Calculated properties

V_O defect in the interface region of a-ZrO₂ on a-Al₂O₃ (a-Al₂O₃ side, 0.1 Å from interface 1, local coordination 1 Al + 2 Zr) was studied in r²SCAN (remark: one site in one model; one charge is only metastable; the glass itself may hold the carrier; the defect moves or rebonds away from this site; a nearby site is lower; a lower state of another sort isn't counted; the same calculation in HSE06 missed its lab check), where its +1/0 CTL referenced to the VBM of amorphous ZrO₂ equals 4.76 eV.